{"formula": "Mo3Co2NiSi3", "sg": "P3m1, trigonal", "xc": "HSE06", "heat of formation [eV/atom]": 0.20}
{"formula": "C18H8N4O2", "sg": "P2_1/c, monoclinic", "case": "under 4 GPa pressure", "xc": "rVV10", "lowest zone-center optical phonon frequency (negative if imaginary) [1/cm]": 44.20}
{"formula": "CuAl", "sg": "R-3m", "xc": "PET-OMat-S (machine-learned potential)", "total energy with respect to the Cmcm structure [meV/atom]": 43.96}
{"formula": "MnRuRhGa", "sg": "R3m, rhombohedral", "xc": "r²SCAN", "calculated band-gap energy [eV]": 0.00}